Computed values

According to DFT-HSE06, the (010) surface of Sc6Au5Ag in Cmmm (14.3 Å film) has a computed E_gap of 0.00 eV. At the BEEF-vdW level, the point defect La_Ca in Ca2RhAl3 in R-3m (1 out of 8) (remark: doubtful: it includes the strain energy of another functional's geometry) shows a substitution energy E_sub of -0.29 eV. At the DFT-PBEsol level, the HfSnO4(0 0 1) surface in P2/c (10.5 Å thin film) shows a computed E_g (direct) of 2.338 eV. According to DFT (LDA), the point defect Sb_C in AcCN2F in P2_1/m (1 out of 6) has a net spin magnetization integrated over the cell of 1 μ_B and a largest atomic spin magnetic moment of 0.240 μ_B. At the DFT-r2SCAN level, a neutral As vacancy (site 1 of 2) in YScAs2O8 in I-4m2 (36-atom cell, from the pure elements) shows a formation energy E_f of 12.44 eV. At the DFT-PBEsol level, W substituting for Al in delafossite CuAlO2 in R-3m (1 in 13) shows a computed energy gap between occupied and unoccupied states of 0.471 eV. At the DFT-r2SCAN level, HfRh4Ga3 in P4/mmm shows an electronic DOS in a window of about ±0.4 eV centered on the Fermi energy of 0.341 states/eV per atom. At the PET-OMat-S (machine-learned potential) level, the point defect Ge_In (site 2 of 3) in In3B3P5As in P3m1 (1 out of 9) shows a substitution energy E_sub of -0.31 eV. At the DFT-r2SCAN level, Si substituting for C (site 1 of 2) in Zr5C4O in C2/m (1 in 12) shows a unit-cell parameter a of 5.825 Å, a b lattice parameter of 3.363 Å, a lattice constant c of 13.81 Å, a mean dopant–neighbour distance over the 6 closest atoms of 2.537 Å and a relative change in volume per atom of 3.428 %. According to DFT-r2SCAN, CuAg3Bi2O6 in Pc has a VRH shear modulus G of 23.39 GPa, a modulus of elasticity (Hill average) of 64.95 GPa, a frequency of the highest optical mode at Γ in the computed cell of 595.2 cm^-1, a Poisson's ratio (Voigt–Reuss–Hill average) of 0.389, a polycrystalline longitudinal elastic wave velocity v_l of 3.898 km s⁻¹ and a transverse elastic wave velocity in the polycrystal of 1.665 km s⁻¹. At the DFT-PBEsol level, the point defect Co_Ta in tantalum tetratelluride in Cccm (1 out of 8) shows a net spin magnetization integrated over the cell of 2 μ_B and a largest atomic spin magnetic moment of 1.503 μ_B. At the BEEF-vdW level, the point defect As_Si (next to 6 Mo, 3 Si and 1 Ti) in Ti2Mo4Si5 in C2/c (1 out of 20) (remark: doubtful: it includes the strain energy of another functional's geometry) shows a substitution energy E_sub of 0.92 eV. At the r2SCAN+rVV10 level, ZrCoC in P-62m shows an electronic DOS in a window of about ±0.2 eV centered on the Fermi energy of 0.326 states/eV per atom, an electron spin polarization in an energy window around E_F of -37.90 % and a largest atomic spin magnetic moment of 1.224 μ_B. At the DFT-r2SCAN level, the Rh2AgSi(1 1 0) surface in P4/mmm (6.1 Å thin film) shows a mean nearest-neighbour distance of 2.525 Å, a film thickness t from the outermost nuclear positions of 4.139 Å and a closest atom–atom distance of 2.378 Å. According to DFT-PBEsol, the point defect Cd_Al in L10 titanium monoaluminide (1 out of 16) has an electronic DOS in a window of about ±0.4 eV centered on the Fermi energy of 0.910 states/eV per atom. According to PBE0, Sc4C3 in I-43d has a computed maximum gap around the Fermi energy of 1.723 eV and a computed energy gap between occupied and unoccupied states of 1.723 eV.